DFT results

isolated Pb adatom on single-layer WS2 | r²SCAN+rVV10 (remark: this method missed its lab check on barriers) | lowest-barrier direction's hop activation energy 0.266 eV
single boron atom on the (111) face of aluminum | GGA-PBEsol (remark: the same calculation in r2SCAN+rVV10 missed its lab check on barriers; the adatom is metastable, as it's lower once it enters or rearranges the surface; it may sink or react before it hops) | lowest-barrier direction's hop activation energy 0.413 eV
Ag adatom on graphene, biaxial tensile strain ε = 3%, single-adatom limit | rev-vdW-DF2 (remark: the same calculation in r2SCAN+rVV10 missed its lab check on barriers) | lowest-barrier direction's hop activation energy 0.002 eV
single bismuth atom on the (111) face of palladium | RPBE (remark: the same calculation in r2SCAN+rVV10 missed its lab check on barriers; the slab's magnetism may be an artefact) | lowest-barrier direction's hop activation energy 0.104 eV
a single Ni adatom on Si(100)-(2×1), with one OH and one H on each dimer, and every OH on the same side of the row | r²SCAN+rVV10 (remark: this method missed its lab check on barriers; the search for paths was incomplete; it lies within the top layers, so is no ordinary adatom; the saddle lies beneath the surface) | lowest-barrier direction's hop activation energy 0.777 eV
Ru/1T-PtS2 monolayer (single adatom) | HSE06//r²SCAN+rVV10 (remark: the same calculation in r2SCAN+rVV10 missed its lab check on barriers; the adatom is metastable, as it's lower once it enters or rearranges the surface; it may sink or react before it hops; functionals disagree on its spin) | lowest-barrier direction's hop activation energy 0.388 eV
W monomer on Cu(111) with a quarter of the first-layer atoms replaced by Pt | r²SCAN+rVV10 (remark: not checked against measurements; the adatom is metastable, as it's lower once it enters or rearranges the surface; the added element's arrangement is assumed) | lowest-barrier direction's hop activation energy 0.197 eV | exchange diffusion barrier with a surface atom 0.946 eV
a single Ru adatom on one layer of pseudomorphic Ru on Pt(111) | GGA-PBEsol (remark: not checked against measurements; the added element's arrangement is assumed) | lowest-barrier direction's hop activation energy 0.640 eV
single hafnium atom on the (100) face of tantalum | r²SCAN+rVV10 (remark: this method missed its lab check on barriers) | lowest-barrier direction's hop activation energy 0.497 eV
single hafnium atom on the (0001) face of osmium | RPBE (remark: the same calculation in r2SCAN+rVV10 missed its lab check on barriers) | lowest-barrier direction's hop activation energy 0.422 eV
isolated In adatom on the bare MgO(100) surface | rev-vdW-DF2 (remark: the same calculation in r2SCAN+rVV10 missed its lab check on barriers) | lowest-barrier direction's hop activation energy 0.025 eV
a single B adatom on Au(100) | GGA-PBEsol (remark: the same calculation in r2SCAN+rVV10 missed its lab check on barriers; the saddle lies beneath the surface) | lowest-barrier direction's hop activation energy 0.923 eV
single hydrogen atom on the (100) face of iron | r²SCAN+rVV10 (remark: this method missed its lab check on barriers) | lowest-barrier direction's hop activation energy 0.135 eV
lone Ta atom adsorbed on Co(0001) with both in-plane lattice constants expanded by 1.5% | r²SCAN+rVV10 (remark: not checked against measurements) | lowest-barrier direction's hop activation energy 0.267 eV
single tungsten atom on the (100) face of silver | RPBE (remark: the same calculation in r2SCAN+rVV10 missed its lab check on barriers) | lowest-barrier direction's hop activation energy 0.606 eV | exchange diffusion barrier with a surface atom 0.291 eV
single hydrogen atom on the (10-10) face of ruthenium | RPBE (remark: the same calculation in r2SCAN+rVV10 missed its lab check on barriers; the program warned about an electronic state; the slab's magnetism may be an artefact) | lowest-barrier direction's hop activation energy 0.123 eV
Ir/1T-PtSe2 monolayer (single adatom) | rev-vdW-DF2 (remark: the same calculation in r2SCAN+rVV10 missed its lab check on barriers; a lower site was missed; the adatom is metastable, as it's lower once it enters or rearranges the surface; it may sink or react before it hops) | lowest-barrier direction's hop activation energy 0.866 eV
single chromium atom on the (100) face of rhodium | r²SCAN+rVV10 (remark: this method missed its lab check on barriers; the program warned about an electronic state; functionals disagree on its spin) | lowest-barrier direction's hop activation energy 0.630 eV | exchange diffusion barrier with a surface atom 1.339 eV
single rhodium atom on the (110) face of niobium | RPBE (remark: the same calculation in r2SCAN+rVV10 missed its lab check on barriers) | lowest-barrier direction's hop activation energy 0.473 eV
isolated Zn adatom on the bare InP(110) surface | r²SCAN+rVV10 (remark: this method missed its lab check on barriers; the adatom is metastable, as it's lower once it enters or rearranges the surface) | lowest-barrier direction's hop activation energy 0.524 eV | hopping diffusion barrier along the second easiest direction 0.926 eV
single antimony atom on the (100) face of iridium | GGA-PBEsol (remark: the same calculation in r2SCAN+rVV10 missed its lab check on barriers) | lowest-barrier direction's hop activation energy 1.099 eV
a single Mn adatom on monolayer h-BN | r²SCAN+rVV10 (remark: this method missed its lab check on barriers; the search for paths was incomplete) | lowest-barrier direction's hop activation energy 0.002 eV
lone copper adatom on a pseudomorphic Ru monolayer film on W(110) | r²SCAN+rVV10 (remark: not checked against measurements; the search for paths was incomplete; a lower route may have been missed; the slab's magnetism may be an artefact; the clean slab's structure differs between functionals; the added element's arrangement is assumed) | lowest-barrier direction's hop activation energy 0.708 eV | exchange diffusion barrier with a surface atom 0.986 eV
isolated Mn adatom on the bare GaAs(110) surface | rev-vdW-DF2 (remark: the same calculation in r2SCAN+rVV10 missed its lab check on barriers) | lowest-barrier direction's hop activation energy 0.343 eV | hopping diffusion barrier along the second easiest direction 1.188 eV
single W adatom on Ti(0001) with both in-plane lattice constants reduced by 1.5% | RPBE (remark: not checked against measurements; functionals disagree on its spin) | lowest-barrier direction's hop activation energy 0.141 eV
isolated Bi adatom on single-layer WSe2 | HSE06//r²SCAN+rVV10 (remark: the same calculation in r2SCAN+rVV10 missed its lab check on barriers) | lowest-barrier direction's hop activation energy 0.005 eV
Ta/1T-ZrS2 monolayer (single adatom) | rev-vdW-DF2 (remark: the same calculation in r2SCAN+rVV10 missed its lab check on barriers) | lowest-barrier direction's hop activation energy 0.972 eV
single Pt adatom on the adsorbate-free W-terminated WC(0001) face | RPBE (remark: the same calculation in r2SCAN+rVV10 missed its lab check on barriers) | lowest-barrier direction's hop activation energy 0.605 eV
isolated Ir adatom on single-layer MoS2 | GGA-PBEsol (remark: the same calculation in r2SCAN+rVV10 missed its lab check on barriers) | lowest-barrier direction's hop activation energy 1.165 eV
F adatom on clean wz-ZnO(10-10), single-adatom limit | HSE06//r²SCAN+rVV10 (remark: the same calculation in r2SCAN+rVV10 missed its lab check on barriers; the program warned about an electronic state) | lowest-barrier direction's hop activation energy 0.391 eV | hopping diffusion barrier along the second easiest direction 1.260 eV
single nitrogen atom on the (0001) face of zinc | RPBE (remark: the same calculation in r2SCAN+rVV10 missed its lab check on barriers) | lowest-barrier direction's hop activation energy 0.570 eV
W monomer on Mo(110) with a quarter of the first-layer atoms replaced by Ga | RPBE (remark: not checked against measurements; the added element's arrangement is assumed) | lowest-barrier direction's hop activation energy 1.522 eV | exchange diffusion barrier with a surface atom 1.035 eV